Computed values

We ran r²SCAN on a neutral B interstitial defect (B<sub>i</sub>) in Pd<sub>8</sub>Pt [I4/mmm] (27-atom cell, Pd-rich growth conditions) and found that its energy of formation is -1.10 eV.

We ran GGA-PBEsol on a neutral vacant Mg site (VMg) in Zn<sub>2</sub>CdMgO<sub>4</sub> [Pmm2] (32-atom cell, chemical potentials of the pure elements) and found that its energy of formation is 8.12 eV.

When a neutral vacant O site (VO) (next to 4 Bi) in Bi<sub>4</sub>BaO<sub>6</sub>Cl<sub>2</sub> [I4/mmm] (26-atom cell, chemical potentials of the pure elements) is calculated with vdW-DF2 (remark: doubtful: it includes the strain energy of another functional's geometry), the energy of formation is 3.71 eV.

When a neutral Zn vacancy (site 2 of 6) in MgZn6Se5Te2 [R3m] (42-atom cell, from the pure elements) is calculated with AM05 (remark: doubtful: it includes the strain energy of another functional's geometry), the energy of formation is 1.74 eV.